DFT results

Formula & Space group & Case & Functional & Result \\
\hline
rubidium lithium tantalum oxide (RbLiTa2O6) & Cmmm, #65 & fixed KLiTa2O6 cell & HSE06@PBE & computed E_gap 4.01 eV \\
Cu-In compound CuIn & P-6m2, #187 & - & r²SCAN & density of states within about 0.2 eV of the Fermi energy 0.290 states/eV per atom \\